At the r2SCAN+rVV10 level, ScInS3 [P21/m] shows an average electron effective mass of 1.10 m0. According to r2SCAN+rVV10, RbCdPdBr6 [C2, No. 5] has an average electron effective mass of 15.00 m0. According to r2SCAN+rVV10, C5H12ClGaO [P21/c] has an average electron effective mass of 0.56 m0. At the r2SCAN+rVV10 level, CsK2CdCl5 [Immm, No. 71] shows an average electron effective mass of 0.56 m0. According to r2SCAN+U, Sr4CoRuO8 [Cmmm, No. 65] has an average electron effective mass of 9.40 m0. At the r2SCAN+rVV10 level, Tl2DyBiSe4 [P2/m, No. 10] shows an average electron effective mass of 0.24 m0. At the r2SCAN+rVV10 level, RbKIn2Br4 [P2/m, No. 10] shows an average electron effective mass of 0.46 m0. At the DFT (r2SCAN) level, Mg2MnGaN4 [Pmn2_1, No. 31] shows an average electron effective mass of 1.10 m0. At the r2SCAN+rVV10 level, Rb3LiU3Se8 [R-3m, No. 166] shows an average electron effective mass of 4.90 m0. At the DFT (r2SCAN) level, LiVN2 [I-42d] shows an average electron effective mass of 0.67 m0. According to r2SCAN+rVV10, Sr2GeTe4 [Ama2, No. 40] has an average electron effective mass of 0.31 m0. According to DFT (r2SCAN), RaCuSF [P4/nmm, No. 129] has an average electron effective mass of 0.46 m0. At the DFT (r2SCAN) level, AgAl(SO4)2 [C2/m] shows an average electron effective mass of 0.63 m0. According to DFT (r2SCAN), Ba2TiTaS6 [R-3m, No. 166] has an average electron effective mass of 0.55 m0. At the r2SCAN+rVV10 level, C11H12N2O4S [P-1, No. 2] shows an average electron effective mass of 2.40 m0. At the DFT (r2SCAN) level, HoPdSb [F-43m, No. 216] shows an average electron effective mass of 0.54 m0.